Q: What does r2SCAN give for SrPd2Ga2 (space group P4/nmm)?
A: The total magnetic moment per atom is 0.00 μB/atom.

Task: estimate the r2SCAN+rVV10 result for Th2S3 (space group C2/m).
Answer: total magnetic moment per atom 0.00 μB/atom

Q: What does r2SCAN give for In2Ba2O5 (space group P21/c)?
A: The total magnetic moment per atom is 0.00 μB/atom.

Task: estimate the r2SCAN result for NiCa16Si7O32 (space group P1) (remark: the magnetic order is undecided).
Answer: total magnetic moment per atom 0.07 μB/atom

Task: estimate the r2SCAN+rVV10 result for Bi4Pb5 (space group C2/m).
Answer: total magnetic moment per atom 0.00 μB/atom

Task: estimate the r2SCAN result for Ca2Pd2Ga (space group Fdd2).
Answer: total magnetic moment per atom 0.00 μB/atom

Task: estimate the r2SCAN result for NbFeBe (space group Imma).
Answer: total magnetic moment per atom 0.00 μB/atom

Task: estimate the r2SCANh result for AuAgTeS3 (space group P21/m).
Answer: total magnetic moment per atom 0.00 μB/atom

Task: estimate the r2SCAN result for Al5Pd6 (space group Immm).
Answer: total magnetic moment per atom 0.00 μB/atom

Q: What does r2SCANh give for CoB2O4 (space group C2/c) (remark: the magnetic order is undecided)?
A: The total magnetic moment per atom is 0.43 μB/atom.

Q: What does r2SCAN+U give for Ca6Co3RhO12 (space group R-3)?
A: The total magnetic moment per atom is 0.18 μB/atom.

Task: estimate the r2SCAN+rVV10 result for InGeSe (space group R-3m).
Answer: total magnetic moment per atom 0.00 μB/atom